DFT results

WNa3N3 (Cc, No. 9), (010) biaxial strain, ε = +1% by GGA-PBEsol (remark: doubtful) -> hole mass (harmonic mean over directions) 3.200 m_e
SnZnMgO4 (Imma, No. 74), (001) biaxial strain, ε = +2% by GGA-PBEsol (remark: doubtful) -> hole mass (harmonic mean over directions) 1.540 m_e
YAl3InN5 (Imm2), on the lattice of YSc3InN5 by r²SCAN (remark: doubtful) -> hole mass (harmonic mean over directions) 0.425 m_e
In3P2As (Imm2) by PBE+D3(BJ) -> hole mass (harmonic mean over directions) 0.072 m_e
MnPbCl2I2, 2D form, in-plane εxx = εyy = +1.2% by revPBE -> hole mass (harmonic mean over directions) 2.052 m_e, largest spin moment on one atom 4.336 μB
In6TeS5, 2D form, uniaxially strained by +1.5% along a shortest lattice vector, transverse dimensions unchanged by GGA-PBEsol (remark: doubtful) -> hole mass (harmonic mean over directions) 4.564 m_e
Y3Al2BN6 (P3m1) by r²SCAN -> hole mass (harmonic mean over directions) 2.099 m_e
valentinite (Sb2O3), (001) biaxial strain, ε = +4.5% by GGA-PBEsol -> hole mass (harmonic mean over directions) 1.154 m_e, mean in-plane stress, positive in tension 2.666 GPa
Ge2SbAsTe5 (P3m1) by DFT-LDA (remark: doubtful: the gap is so narrow that the bands may be inverted) -> hole mass (harmonic mean over directions) 0.038 m_e
Ga2AlBN4 (P3m1) by r2SCAN+rVV10 -> hole mass (harmonic mean over directions) 0.815 m_e
In7P5As2 (C2, No. 5), C2 ordering, 48% unlike pairs by GGA-PBEsol (remark: doubtful: the gap is so narrow that the bands may be inverted) -> hole mass (harmonic mean over directions) 0.063 m_e
MgNb2O6 (P2/c) by revPBE -> hole mass (harmonic mean over directions) 3.224 m_e